{"compound": "iron platinum phosphide FePtP", "space_group": "P4/nmm, #129", "method": "r²SCAN", "L*": 73, "CIELAB a*": 0.00, "colour coordinate b*": 0.00, "metric chroma C*ab": 0.00}
{"compound": "Hf3PdCu2Al3 intermetallic", "space_group": "P-62m, #189", "method": "r²SCAN", "number of 5d electrons per hafnium atom in filled states": 3.1, "centre of gravity of the occupied Hf 5d states with respect to the Fermi energy [eV]": -2.13, "number of 4d electrons per palladium atom in filled states": 9.2, "centre of gravity of the occupied Pd 4d states with respect to the Fermi energy [eV]": -4.42, "number of 3d electrons per copper atom in filled states": 9.6, "centre of gravity of the occupied Cu 3d states with respect to the Fermi energy [eV]": -3.65}
{"compound": "thallium aluminum sulfide TlAl3S5", "space_group": "C2/m, #12", "method": "r²SCAN", "ΔE(VB1–VB2) [eV]": 0.18}
{"compound": "Cs2OsCl4F2", "space_group": "I4/mmm", "method": "r2SCAN+rVV10", "mean Cs Bader volume [Å^3]": 36.4, "mean Os Bader volume [Å^3]": 13.0, "mean Cl Bader volume [Å^3]": 29.8, "mean F Bader volume [Å^3]": 17.5}
{"compound": "HfRuSn intermetallic", "space_group": "P-62m, #189", "system": "99Ru Mössbauer effect", "method": "r²SCAN", "⟨δ⟩ relative to Ru metal [mm/s]": -0.33}
{"compound": "scandium vanadium boride Sc2VB6", "space_group": "P6/mmm, #191", "method": "r²SCAN", "C11 [GPa]": 579, "C12 [GPa]": 37.7, "C13 [GPa]": 74.0, "C33 [GPa]": 389, "C44 [GPa]": 216}
{"compound": "CaAl2SiO6", "space_group": "Cc, #9", "method": "r²SCAN", "Vzz(Ca) [×10²¹ V/m²]": 4.03, "EFG asymmetry parameter η at the Ca site": 0.48, "absolute value of the nuclear quadrupole coupling constant of calcium [MHz]": 3.97, "highest NQR transition frequency for Ca [MHz]": 0.830, "Vzz(Si) [×10²¹ V/m²]": -4.08, "EFG asymmetry parameter η at the Si site": 0.28}
{"compound": "KVO2F2", "space_group": "P2_1/m, #11", "method": "r2SCAN shifted to the HSE06 gap", "direct-transition absorption onset at α = 1 × 10⁴ cm⁻¹ [eV]": 3.88, "calculated offset of the absorption onset above the band gap [eV]": 0.35, "direct-transition absorption onset at α = 10 × 10⁴ cm⁻¹ [eV]": 3.88, "direct optical absorption coefficient α at λ = 589 nm [per μm]": 0.00, "maximum theoretical PV efficiency for a 0.5-micrometer-thick absorber (direct absorption only) [%]": 0.1}
{"compound": "lithium lanthanum iridium germanide LiLa2Ir4Ge3", "space_group": "P-4m2, #115", "method": "r²SCAN", "bare conduction-electron plasma energy Ep [eV]": 3.26, "unscreened plasma energy (minimum over polarisation directions) [eV]": 2.88, "energy of the lowest-lying plasmon [eV]": 15.17, "solar energy absorption of an opaque layer [%]": 48, "visible light transmittance of a 10 nm film [%]": 21, "hyperbolic bandwidth [eV]": 0.00}
{"compound": "lithium barium technetium hydride LiBa2TcH6", "space_group": "P-3m1, #164", "method": "r²SCAN", "pressure derivative of the band gap [meV/GPa]": 67.1, "calculated volumetric deformation potential of the energy gap [eV]": -2.63, "calculated direct band gap deformation potential ∂Eg,dir/∂ln V [eV]": -2.09, "incompressibility K [GPa]": 39.2}
{"compound": "cesium lead titanium chloride CsPb2TiCl8", "space_group": "P-1, #2", "method": "r2SCAN+U+rVV10", "saturation magnetisation μ_0M_s [T]": 0.034}
{"compound": "Hf2Pt2Au intermetallic", "space_group": "P4/mbm, #127", "method": "r²SCAN", "imaginary part of the interband dielectric function at 0.5 eV": 66, "imaginary part of the interband dielectric function at 0.75 eV": 48, "imaginary part of the interband dielectric function at 1 eV": 34, "imaginary part of the interband dielectric function at 1.25 eV": 21, "imaginary part of the interband dielectric function at 1.5 eV": 18, "imaginary part of the interband dielectric function at 2 eV": 12}
{"compound": "strontium gold antimonide SrAu2Sb", "space_group": "Cmcm, #63", "method": "r²SCAN", "total DOS at the Fermi energy calculated with SOC [per eV per atom]": 0.44}
{"compound": "La3Mg7Cu4 intermetallic", "space_group": "C2/m, #12", "method": "r²SCAN", "La 5d contribution to N(EF) in states per eV per La atom": 1.60, "La 4f contribution to N(EF) in states per eV per La atom": 0.13, "Cu 3d contribution to N(EF) in states per eV per Cu atom": 0.075}
{"compound": "rubidium gold telluride RbAuTe", "space_group": "P6_3/mmc, #194", "method": "r2SCAN+rVV10", "shear elastic modulus [GPa]": 17.7, "modulus of elasticity in tension [GPa]": 45.2, "Poisson's ratio (μ)": 0.28, "calculated density [g/cm^3]": 6.92, "incompressibility K [GPa]": 27.9, "universal anisotropic index": 0.95}
{"compound": "Sr3Au3Al intermetallic", "space_group": "C2/m, #12", "method": "r²SCAN", "shortest Au–Al distance [Å]": 2.57, "Au–Au nearest-neighbor distance [Å]": 2.91, "shortest Sr–Au distance [Å]": 3.21}
{"compound": "Ni4Al intermetallic", "space_group": "I4/m, #87", "method": "r²SCAN", "absolute value of the nuclear quadrupole coupling constant of aluminum [MHz]": 0.746, "highest NQR transition frequency for Al [MHz]": 0.224}
{"compound": "TlPaOS2", "space_group": "P4/mmm", "method": "r²SCAN", "E_form [eV atom⁻¹]": -2.01}
{"compound": "BaNi4Au8", "space_group": "I4/mmm", "method": "r²SCAN", "number of 5p electrons per barium atom in filled states": 6.0, "centre of gravity of the occupied Ba 5p states with respect to the Fermi energy [eV]": -12.96, "number of 3d electrons per nickel atom in filled states": 8.9, "centre of gravity of the occupied Ni 3d states with respect to the Fermi energy [eV]": -1.58, "number of 5d electrons per gold atom in filled states": 9.7, "centre of gravity of the occupied Au 5d states with respect to the Fermi energy [eV]": -4.40}
{"compound": "V4Cr2Mn3", "space_group": "P-3m1", "method": "r²SCAN", "V 3d contribution to N(EF) in states per eV per V atom": 0.50, "Cr 3d contribution to N(EF) in states per eV per Cr atom": 0.25, "Mn 3d contribution to N(EF) in states per eV per Mn atom": 0.23}
{"compound": "Y8RuZn2 intermetallic", "space_group": "C2/m, #12", "method": "r²SCAN", "number of 4d electrons per yttrium atom in filled states": 2.2, "centre of gravity of the occupied Y 4d states with respect to the Fermi energy [eV]": -1.40, "number of 4d electrons per ruthenium atom in filled states": 7.5, "centre of gravity of the occupied Ru 4d states with respect to the Fermi energy [eV]": -2.02, "number of 3d electrons per zinc atom in filled states": 9.9, "centre of gravity of the occupied Zn 3d states with respect to the Fermi energy [eV]": -7.25}
{"compound": "C15H11NO4", "space_group": "P-1, #2", "method": "r2SCAN+rVV10", "V/N [Å3/atom]": 9.2}
{"compound": "ScPdGe", "space_group": "P-62m", "method": "r²SCAN", "density of states at the Fermi level [per eV per atom]": 0.59}
{"compound": "TiMoZn2", "space_group": "P4/mmm", "method": "r²SCAN", "real permittivity ε′ at 633 nm": 5.9, "imaginary part of the relative permittivity at 633 nm": 26}